Computed values

Crystal	Case	Theory	Remark	Result
amorphous Ti₄₂C₁₇N₄₁ with one added Ta atom	initial guess: largest voids, structure relaxed, mean across sites	DFT (r2SCAN)	a learned potential made the glass	Bader charge of Ta at the saddle point of the lowest-barrier hop 2.10 e; VB(Ta) at the TS of the lowest-Ea hop 12.4 Å3; m_Ta at the transition state (TS) of the lowest-barrier hop 0.0 μB; d_min(Ta–X), X = any atom, at the lowest-energy-barrier saddle point 1.98 angstrom
clean W(110) surface	band of the up-and-down vibration of H bonded to three W (mixed with the in-plane vibration of H bonded to three W; 2 modes per cell) at the reacting site after the step H2 → H* + H* (H2 dissociates at a bond to H), A_cell = 1.1 nm²	r²SCAN+rVV10	such values missed their lab check in r2SCAN+rVV10; the product may have lower forms	intensity-weighted mean harmonic frequency 1256 cm-1; harmonic frequency with H replaced by D 888 cm-1
gas-phase dissociation GaMe(nPr) → GaMe + nPr	-	r²SCAN-D4//ωB97X-D3(BJ)	not checked against measurements	dissociation energy at 0 K 1.23 eV
amorphous SiO₂ surface with 4.1 OH nm⁻²	etch step (*O)2SiF2 + HF(g) + H2O(g) → (*O)SiF3 + *OH + H2O(g) (HF breaking the Si-O back bond, with H2O as the proton's relay; once the site has reacted with 1 HF), site with one Si atom initially bonded to two F (1.57, 1.57 Å) and two O (1.61, 1.61 Å), 1.45 nm² surface cell	rev-vdW-DF2//r²SCAN+rVV10	not checked against measurements; one patch of a glass that a learned potential made; one site of one small amorphous model; the surface is metastable, as it has a lower form	ΔEco-ads of the two molecules prior to reaction (negative means binding) -1.29 eV; reaction energy from the separated reactants to the separated products -0.62 eV; energy change from the separated reactants to the products as adsorbed, desorption not included -1.29 eV; ΔE_des of the gaseous product 0.67 eV
amorphous In-Ga-Zn-O (In:Ga:Zn = 3:1:2)	Ga atom (with a share of the trapped electrons; neighbours O at 1.82, 1.94 and 1.96 Å; nearest metal Zn at 2.42 Å; 1.76 Å from the defect) at an O vacancy (charge 0; the missing O was bonded to 1 In, 1 Ga and 2 Zn; nearest metals Ga at 1.8 Å, Zn at 1.9 Å, Zn at 2.4 Å, In at 2.5 Å and In at 3.4 Å)	LAK on r²SCAN geometries	such values missed their lab check; a learned potential made the glass	quadrupole interaction constant C_Q of the ⁷¹Ga nucleus 20.8 MHz; electric field gradient asymmetry parameter 0.57
amorphous In-Ga-Zn-O (In:Ga:Zn = 2:1:3)	O atom (bonded to 2 In and 2 Zn; 2.76 Å from the defect) at interstitial H (charge +1; as a hydroxyl; nearest metals Zn at 2.3 Å, Zn at 2.4 Å, Ga at 2.5 Å, In at 2.9 Å and In at 2.9 Å)	LAK on r²SCAN geometries	such values missed their lab check; a learned potential made the glass	¹⁷O quadrupole coupling constant (C_Q) -2.83 MHz
clean anatase TiO₂(101)	surface Ti atom (bonded to 5 O, and to Cl of the adsorbate; 0.7 Å below the adsorbate-free surface's top heavy atom; one of 2 alike) beside reacted MoOCl4 (split into Cl3MoO (on O and Ti) and Cl (on Ti)), 0.86 nm⁻² coverage	r²SCAN ΔSCF on r²SCAN+rVV10 geometries	its lab check passed, but had no case like this; its calibration, in a metal, may not carry over; other products may be lower; less sure for a transition metal in a compound	Ti 2p3/2 binding energy (referenced to the vacuum level of the adsorbate-free surface, calibrated to one measured line) 463.22 eV
S substituting for Cu at the (101)[010] symmetric tilt grain boundary in θ-CuAl2	one solute atom per 0.92 nm²	DFT (PBEsol)	not checked against measurements; a lower structure of the clean boundary exists	Rice-Wang strengthening energy per solute atom (positive = strengthening, negative = embrittling), solute in its most stable site on either fracture surface -1.70 eV